- orthorhombic Tm6Ni2Ga [Immm], (101) slab, outermost layer TmNi, subsurface 2 Tm: r2SCAN meta-GGA vacuum work function 3.34 eV
- wurtz-stannite Li2CdSnS4, Sb_Sn: r2SCAN with HSE06 band edges zero-phonon line for hole capture in charge state 0 2.00 eV, structural relaxation energy after a defect of charge 0 captures a hole 0.63 eV, mean phonon energy E_ph for capture of a hole by the 0 charge state 37 meV, lower bound on the HR factor for hole capture at charge 0 17.0, classical activation energy for non-radiative capture of a hole by the defect with charge 0 0.74 eV, luminescence band maximum for radiative capture of a hole by the defect with charge 0 1.37 eV
- Ag2Ta4O11 [R-3c], Ta on Ag's site, in equilibrium with the phases into which the crystal would decompose: r2SCAN with HSE06 band edges (remark: further charges may be stable) E_form (E_F at midgap) 3.64 eV
- orthorhombic perovskite LaTmO3, La_Tm: DD-RSH-CAM (remark: 4f levels left out) trap level E_t − E_v (−3/−4) 6.85 eV, trap depth E_c − E_t (−3/−4) 0.90 eV